First-principles data

Task: estimate the r²SCAN result for La2MnIr3As4 (P-4m2).
Answer: plasma frequency ωp 3.08 eV, root-mean-square Fermi velocity 4.29 ×10⁵ m/s, figure of merit ρ0λ 23.4 ×10⁻¹⁶ Ω m², lowest free-carrier plasma energy 2.22 eV, largest principal value of ωp 3.44 eV and best-axis ρλ 19.2 ×10⁻¹⁶ Ω m²

Task: estimate the r²SCAN result for brezinaite (Cr3S4) (C2/m).
Answer: plasma frequency ωp 1.49 eV, root-mean-square Fermi velocity 2.89 ×10⁵ m/s, figure of merit ρ0λ 67.2 ×10⁻¹⁶ Ω m², lowest free-carrier plasma energy 0.29 eV, largest principal value of ωp 1.82 eV and best-axis ρλ 44.8 ×10⁻¹⁶ Ω m²

Q: What does r²SCAN give for Nb2MnSi3 (P63/mmc)?
A: The plasma frequency ωp is 2.53 eV, the root-mean-square Fermi velocity is 3.09 ×10⁵ m/s, the figure of merit ρ0λ is 26.0 ×10⁻¹⁶ Ω m², the lowest free-carrier plasma energy is 2.45 eV, the largest principal value of ωp is 2.57 eV and the best-axis ρλ is 24.5 ×10⁻¹⁶ Ω m².

Task: estimate the r²SCAN result for Pd12Cu3Ag (P4/mmm).
Answer: plasma frequency ωp 5.79 eV, root-mean-square Fermi velocity 4.07 ×10⁵ m/s, figure of merit ρ0λ 7.44 ×10⁻¹⁶ Ω m², lowest free-carrier plasma energy 5.69 eV, largest principal value of ωp 5.85 eV and best-axis ρλ 7.33 ×10⁻¹⁶ Ω m²

Q: What does r²SCAN give for Ni9Sb2As (P4/mmm)?
A: The plasma frequency ωp is 3.59 eV, the root-mean-square Fermi velocity is 2.51 ×10⁵ m/s, the figure of merit ρ0λ is 10.9 ×10⁻¹⁶ Ω m², the lowest free-carrier plasma energy is 3.19 eV, the largest principal value of ωp is 3.77 eV and the best-axis ρλ is 9.79 ×10⁻¹⁶ Ω m².

Q: What does r²SCAN give for Zr5As3S (P63/mcm)?
A: The plasma frequency ωp is 3.14 eV, the root-mean-square Fermi velocity is 3.77 ×10⁵ m/s, the figure of merit ρ0λ is 20.4 ×10⁻¹⁶ Ω m², the lowest free-carrier plasma energy is 2.66 eV, the largest principal value of ωp is 3.93 eV and the best-axis ρλ is 13.2 ×10⁻¹⁶ Ω m².

Task: estimate the r2SCAN+U+rVV10 result for CoBr3 (C2/m).
Answer: plasma frequency ωp 1.60 eV, root-mean-square Fermi velocity 1.74 ×10⁵ m/s, figure of merit ρ0λ 35.9 ×10⁻¹⁶ Ω m², lowest free-carrier plasma energy 1.31 eV, largest principal value of ωp 1.88 eV and best-axis ρλ 27.9 ×10⁻¹⁶ Ω m²

Q: What does r²SCAN give for La3Ni6Ga2 (Im-3m)?
A: The plasma frequency ωp is 1.79 eV, the root-mean-square Fermi velocity is 1.86 ×10⁵ m/s and the figure of merit ρ0λ is 31.8 ×10⁻¹⁶ Ω m².

Task: estimate the r²SCAN result for Sc3Ir2Ga9 (Immm).
Answer: plasma frequency ωp 2.96 eV, root-mean-square Fermi velocity 4.68 ×10⁵ m/s, figure of merit ρ0λ 29.4 ×10⁻¹⁶ Ω m², lowest free-carrier plasma energy 2.77 eV, largest principal value of ωp 3.26 eV and best-axis ρλ 28.3 ×10⁻¹⁶ Ω m²

Task: estimate the r²SCAN result for Mg4Ni2GaAl (P-6m2).
Answer: plasma frequency ωp 5.14 eV, root-mean-square Fermi velocity 7.11 ×10⁵ m/s, figure of merit ρ0λ 14.5 ×10⁻¹⁶ Ω m², lowest free-carrier plasma energy 2.68 eV, largest principal value of ωp 6.00 eV and best-axis ρλ 11.2 ×10⁻¹⁶ Ω m²

Q: What does r²SCAN give for MoRh3Zn2 (P4/mmm)?
A: The plasma frequency ωp is 5.94 eV, the root-mean-square Fermi velocity is 5.53 ×10⁵ m/s, the figure of merit ρ0λ is 8.39 ×10⁻¹⁶ Ω m², the lowest free-carrier plasma energy is 4.62 eV, the largest principal value of ωp is 6.50 eV and the best-axis ρλ is 6.97 ×10⁻¹⁶ Ω m².

Task: estimate the r²SCAN result for Ca4In3Sn (P4/mmm).
Answer: plasma frequency ωp 5.62 eV, root-mean-square Fermi velocity 8.97 ×10⁵ m/s, figure of merit ρ0λ 14.4 ×10⁻¹⁶ Ω m², lowest free-carrier plasma energy 5.28 eV, largest principal value of ωp 5.78 eV and best-axis ρλ 13.5 ×10⁻¹⁶ Ω m²

Q: What does r²SCAN give for ZrNiIn (Pmma)?
A: The plasma frequency ωp is 2.63 eV, the root-mean-square Fermi velocity is 3.67 ×10⁵ m/s, the figure of merit ρ0λ is 26.8 ×10⁻¹⁶ Ω m², the lowest free-carrier plasma energy is 1.06 eV, the largest principal value of ωp is 4.21 eV and the best-axis ρλ is 10.5 ×10⁻¹⁶ Ω m².

Task: estimate the r2SCAN+rVV10 result for Na2Cr2TiTe6 (C2/m).
Answer: plasma frequency ωp 0.54 eV, root-mean-square Fermi velocity 1.93 ×10⁵ m/s, figure of merit ρ0λ 444 ×10⁻¹⁶ Ω m², lowest free-carrier plasma energy 0.08 eV, largest principal value of ωp 0.67 eV and best-axis ρλ 300 ×10⁻¹⁶ Ω m²

Q: What does r²SCAN give for Sr2Pd2Al (Fdd2)?
A: The plasma frequency ωp is 2.44 eV, the root-mean-square Fermi velocity is 3.13 ×10⁵ m/s, the figure of merit ρ0λ is 30.3 ×10⁻¹⁶ Ω m², the lowest free-carrier plasma energy is 1.98 eV, the largest principal value of ωp is 2.91 eV and the best-axis ρλ is 21.7 ×10⁻¹⁶ Ω m².

Task: estimate the r²SCAN result for LaAl (Pbcm).
Answer: plasma frequency ωp 1.66 eV, root-mean-square Fermi velocity 3.14 ×10⁵ m/s, figure of merit ρ0λ 60.4 ×10⁻¹⁶ Ω m², lowest free-carrier plasma energy 1.45 eV, largest principal value of ωp 2.00 eV and best-axis ρλ 46.4 ×10⁻¹⁶ Ω m²

Task: estimate the r²SCAN result for In3Ga3Sn8 (Immm).
Answer: plasma frequency ωp 5.83 eV, root-mean-square Fermi velocity 8.60 ×10⁵ m/s, figure of merit ρ0λ 13.3 ×10⁻¹⁶ Ω m², lowest free-carrier plasma energy 5.71 eV, largest principal value of ωp 6.00 eV and best-axis ρλ 12.5 ×10⁻¹⁶ Ω m²

Q: What does r²SCAN give for Ba4Pd3 (I-43d)?
A: The plasma frequency ωp is 1.91 eV, the root-mean-square Fermi velocity is 3.69 ×10⁵ m/s and the figure of merit ρ0λ is 54.6 ×10⁻¹⁶ Ω m².

Q: What does r²SCAN give for VMn2Fe (F-43m)?
A: The plasma frequency ωp is 5.09 eV, the root-mean-square Fermi velocity is 3.74 ×10⁵ m/s, the figure of merit ρ0λ is 8.10 ×10⁻¹⁶ Ω m² and the transport spin polarization Pt is 40 %.

Task: estimate the r²SCAN result for CaPtAl6 (P4/mmm).
Answer: plasma frequency ωp 5.14 eV, root-mean-square Fermi velocity 8.03 ×10⁵ m/s, figure of merit ρ0λ 16.0 ×10⁻¹⁶ Ω m², lowest free-carrier plasma energy 4.54 eV, largest principal value of ωp 5.42 eV and best-axis ρλ 14.7 ×10⁻¹⁶ Ω m²

Task: estimate the r²SCAN result for RaMgGe (P4/nmm).
Answer: plasma frequency ωp 1.11 eV, root-mean-square Fermi velocity 4.33 ×10⁵ m/s, figure of merit ρ0λ 184 ×10⁻¹⁶ Ω m², lowest free-carrier plasma energy 0.72 eV, largest principal value of ωp 1.27 eV and best-axis ρλ 153 ×10⁻¹⁶ Ω m²

Q: What does r²SCAN give for LuZrSb (I4/mmm)?
A: The plasma frequency ωp is 3.43 eV, the root-mean-square Fermi velocity is 3.47 ×10⁵ m/s, the figure of merit ρ0λ is 15.8 ×10⁻¹⁶ Ω m², the lowest free-carrier plasma energy is 2.90 eV, the largest principal value of ωp is 3.67 eV and the best-axis ρλ is 13.8 ×10⁻¹⁶ Ω m².

Task: estimate the r²SCAN result for Y2AsP (R-3m).
Answer: plasma frequency ωp 1.75 eV, root-mean-square Fermi velocity 6.02 ×10⁵ m/s, figure of merit ρ0λ 99.0 ×10⁻¹⁶ Ω m², lowest free-carrier plasma energy 1.74 eV, largest principal value of ωp 1.75 eV and best-axis ρλ 98.6 ×10⁻¹⁶ Ω m²

Q: What does r²SCAN give for Y8Al (I4/mmm)?
A: The plasma frequency ωp is 1.51 eV, the root-mean-square Fermi velocity is 1.60 ×10⁵ m/s, the figure of merit ρ0λ is 36.7 ×10⁻¹⁶ Ω m², the lowest free-carrier plasma energy is 1.35 eV, the largest principal value of ωp is 1.78 eV and the best-axis ρλ is 26.6 ×10⁻¹⁶ Ω m².

Task: estimate the r²SCAN result for FeCoRhGa (F-43m).
Answer: plasma frequency ωp 5.42 eV, root-mean-square Fermi velocity 8.66 ×10⁵ m/s, figure of merit ρ0λ 15.0 ×10⁻¹⁶ Ω m² and transport spin polarization Pt 100 %

Q: What does r²SCAN give for Ca2Ga (Pnma)?
A: The plasma frequency ωp is 1.80 eV, the root-mean-square Fermi velocity is 2.15 ×10⁵ m/s, the figure of merit ρ0λ is 38.2 ×10⁻¹⁶ Ω m², the lowest free-carrier plasma energy is 1.39 eV, the largest principal value of ωp is 2.10 eV and the best-axis ρλ is 25.6 ×10⁻¹⁶ Ω m².

Q: What does r2SCAN+rVV10 give for Co2TeSe3 (C2/m)?
A: The plasma frequency ωp is 3.39 eV, the root-mean-square Fermi velocity is 4.24 ×10⁵ m/s, the figure of merit ρ0λ is 19.4 ×10⁻¹⁶ Ω m², the lowest free-carrier plasma energy is 2.33 eV, the largest principal value of ωp is 4.32 eV and the best-axis ρλ is 11.6 ×10⁻¹⁶ Ω m².

Q: What does r²SCAN give for PrMo2Si2C (P4/mmm)?
A: The plasma frequency ωp is 3.84 eV, the root-mean-square Fermi velocity is 4.45 ×10⁵ m/s, the figure of merit ρ0λ is 15.6 ×10⁻¹⁶ Ω m², the lowest free-carrier plasma energy is 3.53 eV, the largest principal value of ωp is 3.99 eV and the best-axis ρλ is 14.8 ×10⁻¹⁶ Ω m².

Q: What does r2SCAN+rVV10 give for YSc3Te2 (C2/m)?
A: The plasma frequency ωp is 1.42 eV, the root-mean-square Fermi velocity is 2.15 ×10⁵ m/s, the figure of merit ρ0λ is 57.1 ×10⁻¹⁶ Ω m², the lowest free-carrier plasma energy is 1.24 eV, the largest principal value of ωp is 1.63 eV and the best-axis ρλ is 42.3 ×10⁻¹⁶ Ω m².

Task: estimate the r²SCAN result for Zr2N (I41/amd).
Answer: plasma frequency ωp 3.17 eV, root-mean-square Fermi velocity 3.82 ×10⁵ m/s, figure of merit ρ0λ 20.5 ×10⁻¹⁶ Ω m², lowest free-carrier plasma energy 3.14 eV, largest principal value of ωp 3.23 eV and best-axis ρλ 19.5 ×10⁻¹⁶ Ω m²

Task: estimate the r2SCAN+rVV10 result for Ba8IrAg2 (C2/m).
Answer: plasma frequency ωp 1.36 eV, root-mean-square Fermi velocity 2.39 ×10⁵ m/s, figure of merit ρ0λ 68.4 ×10⁻¹⁶ Ω m², lowest free-carrier plasma energy 1.28 eV, largest principal value of ωp 1.41 eV and best-axis ρλ 63.3 ×10⁻¹⁶ Ω m²

Task: estimate the r²SCAN result for SrCaAuGa (Amm2).
Answer: plasma frequency ωp 4.07 eV, root-mean-square Fermi velocity 4.72 ×10⁵ m/s, figure of merit ρ0λ 15.8 ×10⁻¹⁶ Ω m², lowest free-carrier plasma energy 2.57 eV, largest principal value of ωp 5.09 eV and best-axis ρλ 10.5 ×10⁻¹⁶ Ω m²